Simulation summary

PBEsol on r²SCAN+rVV10 geometries gives an m-HfO$_2$ (111) slab in vacuum (P21/c, 5 cation layers) (4 O per face in a 49 Å² surface unit cell, each replaced with 2 F) (remark: not checked against measurements) a surface energy (mean of both faces, relative to the crystal and free HF and H2O at 0 K) of -0.64 J/m2, an E$_{rel}$ w.r.t. bulk monoclinic P21/c, HF(g) and H$_2$O(g) at 0 K of -195.3 meV per cation, a formation energy of the F-substituted slab from the clean slab and HF with loss of H$_2$O, per O replaced by 2 F (negative if favourable) of -1.551 eV and an abs. face-to-face vacuum-level offset of 0.00 eV.

r²SCAN+rVV10 gives a free-standing (001) film of 6 cation layers cut from monoclinic (P21/c) Hf0.5Zr0.5O2 (Hf and Zr in alternate planes, with 1 × (O replaced by 2 Cl) on each face per 27 Å² cell) (remark: not checked against measurements) a surface energy (mean of both faces, relative to the crystal and free HCl and H2O at 0 K) of 0.75 J/m2, an E$_{rel}$ w.r.t. bulk monoclinic P21/c, HCl(g) and H$_2$O(g) at 0 K of 208.8 meV per cation, a total energy of the corresponding bulk phase relative to the bulk m-phase (P21/c) of 0.4 meV per cation, a formation energy of the Cl-substituted slab from the clean slab and HCl with loss of H$_2$O, per O replaced by 2 Cl (negative if favourable) of -1.945 eV, an abs. face-to-face vacuum-level offset of 0.41 eV and an ionization energy shift with respect to the bare film (referenced to the bulk band edge, average of both faces) of 0.71 eV.

HSE06 on r²SCAN+rVV10 geometries gives a slab model of the tetragonal ZrO$_2$ (101) surface (P42/nmc, free-standing, 2 cation layers) (indices in the a, b, c = 3.6, 3.6, 5.2 Å setting, adsorbate-free) (remark: not checked against measurements) a surface energy (mean of both faces) of 1.10 J/m2, a ΔE$_{tot}$ w.r.t. the bulk P21/c phase of 879.7 meV per cation, a total energy of the corresponding bulk phase relative to the bulk m-phase (P21/c) of 95.3 meV per cation and an abs. face-to-face vacuum-level offset of 0.00 eV.